DFT results

When the reaction Ni(iPr-dad)2(g) + 2 SiH3N(CH3)2(g) → NiSi2(s) + iPr-dad(g) + CH3CHCH2(g) + 5/3 CH2CCH2(g) + 4 HCN(g) + 26/3 H2(g) (iPr-dad: 1,4-diisopropyl-1,4-diazabutadiene) is calculated with ωB97M(2) with measured sublimation enthalpies and rev-vdW-DF2's formation energy of the solid (remark: the same calculation in ωB97M-V missed its lab check), the heat of reaction at 298 K (ΔH) is 9.25 eV.